Calculated properties

Within DFT (PBEsol), orthorhombic AlPt6Hf in Amm2 is found to have a DOS near EF (about ±0.4 eV) of 0.455 states/eV per atom.

Within DFT (PBEsol), orthorhombic Ir2Ti4Si3Ge in Amm2 is found to have a DOS near EF (about ±0.4 eV) of 0.563 states/eV per atom.

Within SOGGA, delta-MoN in P6_3mc is found to have a DOS near EF (about ±0.4 eV) of 0.394 states/eV per atom.

Within DFT (PBEsol), monoclinic Co3Ru7Mo2 in Pm (+2.25% shear, axes [100] and [010]) is found to have a DOS near EF (about ±0.4 eV) of 0.918 states/eV per atom, a spin polarization near EF of -0.49 %, a largest local magnetic moment (spin contribution) of 0.516 Bohr magnetons, a total energy per atom referenced to zero strain of 3.348 meV atom⁻¹ and a shear stress of 3.712 GPa.

Within DFT (PBEsol), trigonal Ca2ScBa3O9 in P-3m1 is found to have a DOS near EF (about ±0.4 eV) of 1.258 states/eV per atom.

Co9AgCu2 in P-1 was studied in DFT (PBEsol), where its DOS near EF (about ±0.4 eV) equals 1.190 states/eV per atom, its spin polarization near EF equals -72.34 % and its largest local magnetic moment (spin contribution) equals 1.708 Bohr magnetons.

rhombohedral Pb2Sn7Si5 in R3m was studied in DFT (PBEsol), where its DOS near EF (about ±0.4 eV) equals 0.200 states/eV per atom.

trigonal Hf3VS4Te4 in P3m1 was studied in r2SCAN+rVV10 (remark: doubtful: the cell's symmetry or starting geometry may have kept it from a lower structure), where its DOS near EF (about ±0.4 eV) equals 0.323 states/eV per atom, its spin polarization near EF equals 38.80 % and its largest local magnetic moment (spin contribution) equals 1.633 Bohr magnetons.

orthorhombic Al6Zn6ScY2 in Fmmm (uniaxially strained by -2.4% along [001]) was studied in BEEF-vdW, where its DOS near EF (about ±0.4 eV) equals 0.283 states/eV per atom.

Within HSE12s, monoclinic Rh8IrRuV2 in C2/m (+3.6% shear, axes [100] and [010]) is found to have a DOS near EF (about ±0.4 eV) of 0.601 states/eV per atom.

monoclinic Mo7W5 in P2/m (biaxially strained by -2% in the (001) plane) was studied in DFT (PBEsol) (remark: doubtful), where its DOS near EF (about ±0.4 eV) equals 0.556 states/eV per atom.

Within DFT (PBEsol), orthorhombic FeIr3 in Cmcm (+2% biaxial strain in (001), no Poisson relaxation) is found to have a DOS near EF (about ±0.4 eV) of 1.083 states/eV per atom, a largest local magnetic moment (spin contribution) of 2.507 Bohr magnetons and a direction-averaged in-plane stress σip (positive for tension) of 13.16 GPa.

Within OFR2, ScPd in Cmmm is found to have a DOS near EF (about ±0.4 eV) of 0.670 states/eV per atom.

monoclinic CdZnCu2Pt4Sc8 in P2/m (biaxially strained by -1.6% in the (001) plane) was studied in r2SCAN+SOC, where its DOS near EF (about ±0.4 eV) equals 0.560 states/eV per atom.

Within r2SCAN meta-GGA, tetragonal NiPd2 in I4/mmm (ferromagnetic) is found to have a DOS near EF (about ±0.4 eV) of 0.966 states/eV per atom, a spin polarization near EF of -67.39 % and a largest local magnetic moment (spin contribution) of 1.055 Bohr magnetons.

Within DFT (PBEsol), monoclinic Pd10VTa in C2/m is found to have a DOS near EF (about ±0.4 eV) of 0.806 states/eV per atom, a spin polarization near EF of 17.77 % and a largest local magnetic moment (spin contribution) of 0.884 Bohr magnetons.